Simulation summary

a-HfO2 slab with 6.7 surface OH per nm², dimethylbis(methylcyclopentadienyl)hafnium adsorbed on a full inhibitor layer of bis(dimethylamino)dimethylsilane (bound by SiMe2(NMe2)2 + H* → SiC4H12N* + C2H7N; 1.7 per nm²), in-plane cell area 1.19 nm² by ωB97M-V//r2SCAN+rVV10 (remark: not checked against measurements; crowded by its periodic images; one patch of a glass that a learned potential made) → molecular adsorption energy (negative if bound) -0.82 eV
adlayer of atomic Si on Si-terminated tetragonal WSi2(112), slab cell with a surface area of 1.24 nm² by rev-vdW-DF2 (remark: not checked against measurements) → adsorbate formation energy averaged over the layer, 0.8 nm⁻², with chemical potentials set by SiH4(g) and H2(g) -0.16 eV, adsorbate formation energy averaged over the layer, 2.4 nm⁻², with chemical potentials set by SiH4(g) and H2(g) -0.16 eV, adsorbate formation energy averaged over the layer, 4.8 nm⁻², with chemical potentials set by SiH4(g) and H2(g) -0.19 eV, adsorbate formation energy averaged over the layer, 12.1 nm⁻², with chemical potentials set by SiH4(g) and H2(g) -0.07 eV
an isolated pair of neutral Si and Cu atoms, lowest electronic state found, positive if the Cu end is positive by scalar-relativistic r2SCAN → dipole at 0.5 Å internuclear separation 2.02 D, dipole at 0.6 Å internuclear separation 2.92 D, dipole at 0.7 Å internuclear separation 1.74 D, dipole at 0.8 Å internuclear separation 0.52 D, dipole at 0.9 Å internuclear separation 0.11 D, dipole at 1 Å internuclear separation 0.05 D
SiHN(C(CH3)(NCH3))(CH3) on Rh(111) by rev-vdW-DF2 (remark: this method missed its lab check; some starts fell apart, so it may be short-lived) → ΔE_form (ref. CH4(g), NH3(g), SiH4(g), H2(g)) 1.22 eV
gas-phase dissociative ionization e⁻ + MoCl(OMe) → MoCl⁺ + OCH3 + 2 e⁻ by PBE0-D3(BJ)//ωB97X-D3(BJ) (remark: not checked against measurements) → minimum energy thermochemically required for the reaction at 0 K 11.54 eV
a-In-Ga-O (cation ratio In:Ga = 2:1), Ga atom (bonded to 4 O; 3.44 Å from the defect) at an O vacancy (charge +2; the missing O was bonded to 3 In and 1 Ga; nearest metals In at 2.1 Å, Ga at 2.1 Å, In at 2.4 Å, In at 2.7 Å and Ga at 3.1 Å) by HSE06 on r2SCAN geometries (remark: such values missed their lab check; a learned potential made the glass) → C_Q(⁷¹Ga) 29.1 MHz
monolayer HfSe2 on monolayer GaSe (parallel, AbbA CaB stacking), site order bottom to top, uppercase = anion, coherently strained layers by optB86b-vdW (remark: not checked against measurements) → Δφ (electrostatic potential in vacuum, above minus below) 38.9 mV, interlayer shear mode of rigid layers 10.7 cm-1, layer-breathing mode (LBM) frequency for rigid layers 25.1 cm-1
initially bare TiN(100), then modified (N replaced by 2 O: 8.4 per nm²), recoil ejection of O from the surface, outermost surface O, 2-fold coordinated to Ti, one run after a 11.01 eV kick straight out along the normal, lateral cell area 0.71 nm², 0 K by r2SCAN molecular dynamics → E⊥(O) at t = 57.23 fs 1.06 eV
P21/c monoclinic phase of Hf0.5Zr0.5O2 with Si dopants occupying 6.25% of cation sites, in-plane lattice fixed to the polar phase's (111) plane at -2% biaxial strain, most stable orientation of this phase, one Hf15Zr15Si2O64 special quasirandom structure by r2SCAN+rVV10 (remark: the monoclinic phase is strongly distorted) → mean BEC of Si 4.14 e, mean BEC of Hf 5.19 e, mean BEC of Zr 5.26 e, mean BEC of O -2.58 e
clean Si(001)-2×1 with one Ga atom at the nearest top-layer site of the same type, not bonded to the site, reaction Si2H6(g) → Si2H5* + H* (dissociative adsorption) at the two atoms of one dimer (bare Si and bare Si), in-plane supercell area 2.36 nm² by r2SCAN+rVV10 → ZPE shift of the forward reaction barrier, from the adsorbed state -0.02 eV, ΔZPE of the transition state relative to the separated reactants 0.00 eV, ZPE contribution to the adsorption energy of the precursor state before reaction 0.02 eV, ΔZPE of reaction (separated reactants → product) 0.04 eV
gas-phase reaction Ti(OH)3 → Ti(OH)2 + OH by ωB97M(2)//PBE0-D3(BJ) (remark: not checked against measurements) → BDE_298 494.8 kJ mol⁻¹
the gas-phase ion-pair formation e⁻ + ZrCl4(NHMe2) → ZrCl4⁻ + HNMe2⁺ + e⁻ by PBE0-D3(BJ)//ωB97X-D3(BJ) (remark: not checked against measurements) → minimum energy thermochemically required for the reaction at 0 K 7.52 eV